First-principles data

Crystal, Space group, System, Method, Remark, Result
ZrCl4 adsorbed on the bare a-HfO2 surface (a = amorphous), -, "molecular adsorbate, areal density 0.84 nm⁻²", r2SCAN+rVV10, "partly dissociated, with a bond stretched by over 18%; one small patch, and a learned potential made the glass; at best metastable, as a reacted form is lower in r2SCAN+rVV10", "min. d(Cl–Hf), adsorbate Cl to surface Hf 2.44 Å; min. d(Zr–O), adsorbate Zr to surface O 2.04 Å; largest change in Zr-Cl bond length on adsorption 0.523 Å"
HfB2, P6/mmm, "N migration by the interstitial mechanism, at the highest saddle for diffusion in three dimensions, N next to 2 B and 3 Hf", r²SCAN, -, vibrational quantum of N for the lower of two modes orthogonal to the reaction coordinate (rigid host) 98 meV; energy ħω of the higher of the two N modes transverse to the diffusion path (frozen lattice) 98 meV
cubic Y2O3, Ia-3, "Ge on Y's site next to a vacancy of O, charge 0, spin 1/2, on the Y site with 6 O at a mean 2.28 Å, about C1 symmetry, nucleus: O with 4 Y at 2.21 to 2.35 Å, 3.86 Å from the atom with the most spin", r2SCAN on HSE06 geometries, "this charge is never the stable one; the sign means little, as η is near 1", eQV_zz/h at the ¹⁷O nucleus 0.87 MHz
gaseous NbCl4(OSiMe3), -, name: tetrachloro(trimethylsiloxo)niobium, G0W0@ωB97X-D3(BJ)//ωB97X-D3(BJ), not checked against measurements, "binding energy of occupied level 13, counted from the highest, with levels of like energy grouped 14.8 eV; binding energy of occupied level 14, counted from the highest, with levels of like energy grouped 15.1 eV; binding energy of occupied level 15, counted from the highest, with levels of like energy grouped 15.4 eV; binding energy of occupied level 16, counted from the highest, with levels of like energy grouped 17.7 eV; binding energy of occupied level 17, counted from the highest, with levels of like energy grouped 22.8 eV; binding energy of occupied level 18, counted from the highest, with levels of like energy grouped 23.7 eV"